Computed values

Q: What does DFT-PBEsol give for indium gallium aluminum antimonide (In₂GaAlSb₄) (No. 160)?
A: The second-order elastic constant C44 is 21.59 GPa, the isotropic Poisson ratio (VRH) is 0.284, the Vickers hardness predicted by an empirical model is 3.564 GPa, the polycrystalline longitudinal elastic wave velocity vl is 3.832 km/s, the transverse acoustic velocity vT in polycrystalline form is 2.105 km/s and the elastic Debye temperature θD is 220.7 K.